Q: What does r2SCAN+rVV10 give for C8H15F3N4O4 [P21]?
A: The VB1–VB2 splitting is 0.00 eV.

Task: estimate the r2SCAN+SOC result for CsKS [Pnma].
Answer: spin-orbit-induced spin splitting in the valence band 0.00 meV, VB spin-splitting coefficient α 0.00 eV Å, conduction-electron spin splitting 0.00 meV and conduction-band spin-splitting coefficient α 0.00 eV Å

Q: What does r²SCAN give for CoNi14Pd [Amm2]?
A: The resistivity–mean free path product along the worst axis is 9.15 ×10⁻¹⁶ Ω m² and the charge-current spin polarization P_j is 64 %.

Task: estimate the r²SCAN result for LaScPt2Si2 [P-3m1].
Answer: distance between the nearest platinum and silicon atoms 2.48 angstrom, distance between the nearest scandium and platinum atoms 2.84 angstrom and distance between the nearest lanthanum and silicon atoms 3.29 angstrom

Task: estimate the r²SCAN result for Ta3Nb3Sn2 [R32].
Answer: heat of formation -0.15 eV per atom

Q: What does r2SCAN shifted to the HSE06 gap+SOC give for Zr2At3Cl3 [Amm2]?
A: The real part of the refractive index for E ∥ a at 589 nm is 0.51, the RI at 589 nm (along b) is 2.48 and the refractive index at 589 nm for light polarized along c is 2.38.

Task: estimate the r2SCAN+rVV10 result for C13H11NSSe [P-1].
Answer: V_zz(N) -9.34 ×10²¹ V/m², electric field gradient asymmetry η at the nitrogen nucleus 0.30, N quadrupolar coupling constant C_Q (absolute value) 4.61 MHz, max. NQR freq. (N) 3.81 MHz, V_zz(Se) -65.1 ×10²¹ V/m² and electric field gradient asymmetry η at the selenium nucleus 0.45

Task: estimate the HSE06 result for C16H14N4O4 [P-1].
Answer: calculated E_g^dir 2.13 eV and calculated fundamental gap including spin–orbit effects 2.09 eV

Task: estimate the r²SCAN result for Sr3Ni3Ga4 [R3m].
Answer: plasmonic FOM (−Re ε/Im ε) at 633 nm 0.25, absorptance averaged over the solar spectrum in the opaque limit 44 %, visible light transmission (VLT) through a 10 nm film 33 %, spectral width of the hyperbolic regime 0.00 eV and ⟨ε_2^inter⟩ (800–2500 nm) 41

Task: estimate the r²SCAN result for Cu2MnGaSe4 [I-4].
Answer: plasma frequency ω_p 2.31 eV, √⟨v_F²⟩ 3.32 ×10⁵ m/s, λ × ρ_0 35.0 ×10⁻¹⁶ Ω m² and charge-current spin polarization P_j 100 %

Task: estimate the r2SCAN+rVV10 result for La4C2S [R-3m].
Answer: avg. Bader charge (La) 1.37 e, avg. Bader charge (C) -2.01 e and avg. Bader charge (S) -1.43 e

Task: estimate the r²SCAN result for Sc2IrSi3 [Cm].
Answer: real permittivity ε′ at 633 nm -0.46 and ε_2 at 633 nm 25

Q: What does r²SCAN give for the 121Sb Mössbauer parameters of Ti2Ni2GeSb [I-42d]?
A: The Sb isomer shift δ (vs. InSb) is 2.86 mm/s, the Sb quadrupole interaction eQV_zz is -0.94 mm/s, the V_zz(Sb) is 2.14 ×10²¹ V/m² and the electric field gradient asymmetry η at the antimony nucleus is 0.00.

Q: What does r²SCAN give for YNb2N4 [Cmcm] (remark: metallic, and in good metals electrons carry most of the heat)?
A: The bulk modulus divided by modulus of rigidity is 1.65, the longitudinal sound velocity v_L is 8.29 km/s, the transverse speed of sound is 4.80 km/s, the v_m is 5.33 km/s, the T_Debye is 698 K and the minimum lattice contribution to the thermal conductivity is 1.9 W m-1 K-1.

Task: estimate the r2SCAN+U shifted to the HSE06 gap result for NiTe4O12 [P1].
Answer: calculated optical absorption onset relative to E_g 0.63 eV, lowest photon energy with direct absorption coefficient α_dir ≥ 10 μm⁻¹ 2.37 eV and ideal solar conversion efficiency of a 0.5 micron thick PV cell without phonon-assisted absorption 14.7 %

Task: estimate the r2SCAN+rVV10 result for C18H14Te [C2/c].
Answer: electron density-of-states effective mass 7.4 mₑ, effective density of states in the conduction band at 300 K 5.1e+20 per cm³, energy offset of the second conduction band from the first 0.00 eV, m_h 3.1 mₑ, valence-band density-of-states effective mass 3.3 mₑ and effective density of states in the valence band at 300 K 1.5e+20 per cm³

Task: estimate the r2SCAN+U result for Am2VO4 [I4/mmm].
Answer: heat of formation -2.97 eV per atom

Task: estimate the r²SCAN result for La2MnZnC [P4/mmm].
Answer: Mn quadrupolar coupling constant C_Q (absolute value) 155 MHz, max. NQR freq. (Mn) 46.6 MHz, V_zz(Zn) -0.22 ×10²¹ V/m², electric field gradient asymmetry η at the zinc nucleus 0.00, Zn quadrupolar coupling constant C_Q (absolute value) 0.650 MHz and max. NQR freq. (Zn) 0.195 MHz

Q: What does r²SCAN give for MgZn2(AsO4)2 [P21/c]?
A: The avg. Bader charge (Mg) is 1.79 e, the avg. Bader charge (Zn) is 1.39 e, the avg. Bader charge (As) is 2.85 e and the avg. Bader charge (O) is -1.29 e.

Q: What does r²SCAN give for C15 NpNi2?
A: The Fermi-level DOS projected onto Np 6d orbitals (per eV per Np atom) is 0.16, the Fermi-level DOS projected onto Np 5f orbitals (per eV per Np atom) is 0.54 and the Fermi-level DOS projected onto Ni 3d orbitals (per eV per Ni atom) is 0.32.

Q: What does r²SCAN give for V2Ni9Si [P4/mmm]?
A: The Fermi-level DOS projected onto V 3d orbitals (per eV per V atom) is 2.02, the Fermi-level DOS projected onto Ni 3d orbitals (per eV per Ni atom) is 0.54 and the Fermi-level DOS projected onto Si 3p orbitals (per eV per Si atom) is 0.42.

Task: estimate the r²SCAN result for Hf2Co2Al [Immm].
Answer: Co quadrupolar coupling constant C_Q (absolute value) 47.3 MHz, max. NQR freq. (Co) 10.1 MHz, V_zz(Al) 4.05 ×10²¹ V/m², electric field gradient asymmetry η at the aluminum nucleus 0.59, Al quadrupolar coupling constant C_Q (absolute value) 14.3 MHz and max. NQR freq. (Al) 4.06 MHz

Task: estimate the r²SCAN result for Ca2ScIn3 [Cmmm].
Answer: scandium 3d occupation number per atom 1.8, Sc 3d-band center vs. E_F (occupied states) -1.62 eV, indium 5s occupation number per atom 1.4, In 5s-band center vs. E_F (occupied states) -5.55 eV, indium 5p occupation number per atom 2.6 and In 5p-band center vs. E_F (occupied states) -2.00 eV

Q: What does r²SCAN give for NbPt6Ag [P4/mmm]?
A: The unscreened Drude plasma energy is 4.60 eV, the lowest of the three principal unscreened plasma energies is 3.96 eV, the absorptance averaged over the solar spectrum in the opaque limit is 35 %, the visible light transmission (VLT) through a 10 nm film is 9 %, the spectral width of the hyperbolic regime is 0.00 eV and the ⟨ε_2^inter⟩ (800–2500 nm) is 43.